tetragonal Sn₂TaBa₃O₉ [P4/mmm] by SevenNet-0 (machine-learned potential) (remark: without LO-TO splitting) -> maximum zone-center phonon frequency (no LO-TO splitting) 532 cm⁻¹
monoclinic Al₄GaScN₆ [Cm] by GGA-PBEsol -> average electron effective mass 0.29 m₀